bond scission in adsorbed SiI3 yielding SiI2* + I* on the Ni/Si termination of NiSi(010) (Miller indices for b < a < c)
functional: rev-vdW-DF2
remark: this method missed its lab check; an adsorbate has partly split
activation energy from the adsorbed reactant: 0.16 eV

reaction N2H4* → 2 NH2* on Ru(10-15) precovered with 1.2 chd per nm², 1.69 nm² cell, chd: 1,3-cyclohexadiene
functional: rev-vdW-DF2
remark: this method missed its lab check on clean surfaces' barriers
activation energy from the adsorbed reactant: 0.22 eV
E_TS − E(separately adsorbed products): 2.72 eV

reaction MoH2Cp2* → MoH2(cyclo[CCHCHCHCH])(Cp)* + H* on Si-terminated tetragonal MoSi2(112) precovered with 3.6 N(CH3)2 per nm², supercell area of 1.65 nm²
functional: rev-vdW-DF2
remark: this method missed its lab check on clean surfaces' barriers
activation energy from the adsorbed reactant: 1.38 eV
transition-state energy referenced to the vapor-phase reactant: 0.90 eV

the reaction IrF6* → IrF5* + F* on Ir(111) precovered with 21.3 B per nm², 1.03 nm² cell
functional: RPBE//rev-vdW-DF2
remark: the surface itself rearranges; an adsorbed state may be short-lived; the search may have missed a lower arrangement of the layer
activation energy from the adsorbed reactant: 0.03 eV

CH3OH* → CH2OH* + H* on Rh(111) already carrying 11.9 × 10¹⁴ O adatoms/cm², supercell area of 1.01 nm²
functional: rev-vdW-DF2
remark: this method missed its lab check on clean surfaces' barriers; the barrier may be too high, as the path starts above the reactants' lowest state
activation energy from the adsorbed reactant: 1.07 eV
TS energy shift, covered minus clean surface, gas-referenced: 0.26 eV

the reaction Mo(acac)3* → Mo(acac)2* + acac* on Mo(110) precovered with 4.6 CH3 per nm², 1.75 nm² cell, acac: acetylacetonate
functional: optB88-vdW//rev-vdW-DF2
remark: the same calculation in rev-vdW-DF2 missed its lab check on clean surfaces' barriers
activation energy from the adsorbed reactant: 1.44 eV

reaction Al(C2H5)I2* → AlI2* + C2H5* on Al/Cu-terminated η2-CuAl(001) (axes b < c < a)
functional: RPBE//rev-vdW-DF2
activation energy from the adsorbed reactant: 0.62 eV
transition-state energy referenced to the vapor-phase reactant: -0.67 eV

reaction Hf(NH3)(Cp)* → Hf(NH2)(Cp)* + H* on Hf/N-terminated HfN(100)
functional: rev-vdW-DF2
remark: this method missed its lab check; the barrier may be too low, as DFT didn't follow the whole path
activation energy from the adsorbed reactant: 0.27 eV

the reaction Cu(dmap)2* → Cu(CH3N(CH3)CH2CH(CH2)O)(dmap)* + H* on Al-terminated θ-CuAl2(001) precovered with 1.6 dmap per nm², 1.83 nm² cell, dmap: 1-dimethylamino-2-propoxide
functional: rev-vdW-DF2
remark: this method missed its lab check on clean surfaces' barriers; the layer rearranges into a higher form than its reference, and a lower one may exist; the surface itself rearranges
activation energy from the adsorbed reactant: 1.95 eV

OH(a) → H(a) + O(a) dissociation step on the Al-terminated NiAl(100) facet
functional: optB88-vdW//rev-vdW-DF2
remark: the same calculation in rev-vdW-DF2 missed its lab check
activation energy from the adsorbed reactant: 0.74 eV

reaction Al(C2H5)Br2* → AlBr2* + C2H5* on Al-terminated D0₂₃-ZrAl3(110)
functional: r2SCAN+rVV10//rev-vdW-DF2
remark: the same calculation in rev-vdW-DF2 missed its lab check; the saddle is mainly another motion than the bond's breaking
activation energy from the adsorbed reactant: 0.30 eV
transition-state energy referenced to the vapor-phase reactant: -1.90 eV

elementary step Al(CH3)2(Cp)* -> Al(CH3)2* + (Cp)* on the Al/Ru-terminated RuAl(110) slab
functional: rev-vdW-DF2
remark: this method missed its lab check; an adsorbate's ring lies on the surface, and has nearly left its metal; further bonds break past the saddle
activation energy from the adsorbed reactant: 0.43 eV

reaction Co(tmeda)Cl2* → Co(tmeda)Cl* + Cl* on Si-terminated CoSi2(111) precovered with 2.7 N(CH3)2 per nm², 1.49 nm² cell, tmeda: tetramethylethylenediamine
functional: optB88-vdW//rev-vdW-DF2
remark: the same calculation in rev-vdW-DF2 missed its lab check on clean surfaces' barriers; a bond is so stretched that an adsorbate may be little more than its pieces; includes a transfer of charge that depends on the cell, and is probably overstated; only an estimate, as no saddle converged
activation energy from the adsorbed reactant: 0.04 eV